crystal; system; functional; dTS(C-H), breaking bond [angstrom]; magnitude of the imaginary frequency at the transition state in the rigid-slab approximation [cm⁻¹]; net adsorbate charge at the transition state from Bader analysis [e]; ZPE correction to the forward barrier [eV]
reaction cyclo[CH2CHCHCHCHCH]* → C6H6* + H* on Rh(111) precovered with 7.9 CO per nm²; lateral cell area: 1.01 nm²; rev-vdW-DF2; 1.21; 300; 0.28; -0.11
the reaction Me-amd* → CH3NC(CH3)NCH2* + H* on Ru(0001); Me-amd: N,N'-dimethylacetamidinate; rev-vdW-DF2; 1.50; 919; -0.46; -0.16